MACE-MPA-0 (machine-learned potential) run on C1 Sn1 Y2 (space group R-3m), neutral Sn-site vacancy (VSn), 28 atoms per supercell, pure elements as reference finished: E_f = 1.43 eV
HSE06 run on SrMg5In2 (space group Immm), neutral In-on-Mg antisite (9-fold site), 24-atom cell, from the pure elements (remark: doubtful: it includes the strain energy of another functional's geometry) finished: E_f = -0.24 eV
PBEsol run on ordered PbSe0.375Te0.625 (space group P-4m2), neutral interstitial Te (Te_i), 32 atoms per supercell, pure elements as reference finished: E_f = 1.77 eV
PBEsol run on Ag3 Pd12 V1 (space group P4/mmm), neutral Ag-site vacancy (v_Ag) (site 2 of 2), 32 atoms per supercell, pure elements as reference finished: E_f = 1.57 eV
PBEsol run on As1 Ga4 N3 (space group Pmn21), neutral N-site vacancy (VN) (site 2 of 3), 32 atoms per supercell, pure elements as reference finished: E_f = 2.68 eV
MS-PBEl run on Ba3 Nb1 O9 Ti2 (space group P-3m1), neutral Nb-on-Ba antisite (NbBa) (site 1 of 2), 30 atoms per supercell, pure elements as reference (remark: doubtful: it includes the strain energy of another functional's geometry) finished: E_f = 5.47 eV
WC run on Br5 Cl1 Rb2 W1 (space group I4mm), neutral W-site vacancy (VW), 36 atoms per supercell, pure elements as reference (remark: doubtful: it includes the strain energy of another functional's geometry) finished: E_f = 1.90 eV
MACE-MPA-0+D3(BJ) (machine-learned potential) run on ICl (space group Cm), neutral I vacancy (next to 1 Cl and 1 I), 32-atom cell, I-rich finished: E_f = 0.77 eV
HSE06 run on Ga2Al3BN6 (space group R3), neutral Al vacancy, 48-atom cell, from the pure elements finished: E_f = 9.25 eV
PET-OMat-S (machine-learned potential) run on In3 Ir2 Mg3 Rh1 (space group P-62m), neutral B interstitial defect (B_i), 27 atoms per supercell, pure elements as reference finished: E_f = -0.69 eV
SevenNet-0 (machine-learned potential) run on NbSnS2Se2 (space group P-3m1), neutral S interstitial, 24-atom cell, from the pure elements (remark: doubtful: it includes the strain energy of another functional's geometry) finished: E_f = 0.98 eV
BEEF-vdW run on Al2 Cu1 Nb1 (space group P4/mmm), neutral N interstitial defect (N_i), 32 atoms per supercell, pure elements as reference (remark: doubtful: it includes the strain energy of another functional's geometry) finished: E_f = 0.61 eV
r2SCAN+D4 run on Ag1 Cs1 Rb1 Sb1 (space group P21/m), neutral Cs-site vacancy (VCs), 32 atoms per supercell, pure elements as reference (remark: doubtful: it includes the strain energy of another functional's geometry) finished: E_f = 1.73 eV
HSE06 run on Ag3 Al2 Zn4 (space group C2/m), neutral Ag-site vacancy (VAg) (next to 2 Ag, 4 Al and 6 Zn), 36 atoms per supercell, pure elements as reference (remark: doubtful: it includes the strain energy of another functional's geometry) finished: E_f = 0.54 eV
r2SCAN+D3(BJ) run on Al1 As2 In6 Sb5 (space group Cm), neutral Sb-on-In antisite (SbIn) (site 5 of 6), 42 atoms per supercell, pure elements as reference (remark: doubtful: it includes the strain energy of another functional's geometry) finished: E_f = 1.72 eV
TM run on Ti5TaRu6 (space group Immm), neutral Ru-on-Ti antisite (site 1 of 3), 24-atom cell, from the pure elements (remark: doubtful: it includes the strain energy of another functional's geometry) finished: E_f = 2.64 eV
PBEsol run on Ba2AuIn3Al4 (space group P-4m2), neutral In-on-Al antisite (site 2 of 3), 30-atom cell, from the pure elements finished: E_f = -0.19 eV
PET-OMat-S (machine-learned potential) run on Ag7 Cr1 (space group Fm-3m), neutral Ag-site vacancy (VAg) (next to 10 Ag and 2 Cr), 32-atom supercell, Cr-rich conditions finished: E_f = 1.01 eV
TM run on Cu2 Pt3 (space group P4/m), neutral Cu-on-Pt antisite (CuPt) (next to 4 Cu and 8 Pt), 30-atom supercell, Pt-rich conditions (remark: doubtful: it includes the strain energy of another functional's geometry) finished: E_f = 0.09 eV
r²SCAN run on Hf5 N5 Zr1 (space group C2/m), neutral N-site vacancy (VN) (site 1 of 3), 33 atoms per supercell, pure elements as reference (remark: doubtful) finished: E_f = 3.71 eV
PET-OMAD-S (machine-learned potential) run on Al3 Ca2 Pt1 (space group R-3m), neutral Ca-on-Al antisite (CaAl), 24 atoms per supercell, pure elements as reference finished: E_f = 1.71 eV
PBEsol run on Cr1 In1 S3, neutral Cr-on-In antisite (CrIn) in a sheet, 20 atoms per supercell, pure elements as reference (remark: doubtful: this method may have relaxed the cell to another structure than the given one) finished: E_f = -0.09 eV
rVV10 run on As10 Te3 (space group R-3m), neutral As-site vacancy (VAs) (site 1 of 5), 52-atom supercell, As-rich conditions finished: E_f = 1.44 eV
HSE06 run on Au2 Sn1 Ti1 (space group P4/mmm), neutral Sn-site vacancy (VSn), 32 atoms per supercell, pure elements as reference (remark: doubtful: it includes the strain energy of another functional's geometry) finished: E_f = 2.19 eV